DFT results

r2SCAN on r2SCAN+rVV10 geometries predicts that a surface Mo atom (bonded to 10 Mo, and to Ga of the adsorbate; level with the adsorbate-free surface's top heavy atom; one of 2 alike) beside the adsorbed product of the step GaMe3 → GaMe2* + Me* on adsorbate-free Mo(110) (coverage 0.89 per nm²) (remark: the product may have lower forms) has a Bader charge of Mo (ground state) of -0.02 e and a Bader charge of Mo (with the core hole, counting its charge) of -0.48 e.